Simulation summary

Ga2Sr3P4 (C2/c, monoclinic), (001) face by r2SCAN+U -> surface energy 0.67 J/m²